First-principles data

Ti$_3$Mo$_2$Zn (101) [P4/mmm], 9.0 Å thick layer | AM05 | work function Φ 2.9 eV
BaIrPdO$_6$ (11-20) [P312], 10.5 Å thick layer | BEEF-vdW (remark: doubtful) | work function Φ 6.2 eV
BaCaZn (110) [P4/nmm], 10.9 Å thick layer | HSE | work function Φ 2.5 eV
HgSbAs (11-20) [R3m], 5.8 Å thick layer | GGA-PBEsol | work function Φ 4.5 eV
FeNiGe (10-10) [P6$_3$/mmc], 10.4 Å thick layer | r²SCAN (remark: not the ground state) | work function Φ 4.9 eV
Nb4Pt [C2/m], (100) surface, 13.2 Å film | r²SCAN | work function Φ 3.6 eV
Ni$_2$CuAl$_4$ (11-20) [R3m], 4.1 Å thick layer | vdW-DF2 | work function Φ 4.5 eV
IrAu$_2$Zn$_5$ (100) [I4/mmm], 4.0 Å thick layer | r²SCAN (remark: doubtful: the cells may differ in a second way, such as a distortion that only some of them made, so their differences needn't come from the stated change) | work function Φ 4.4 eV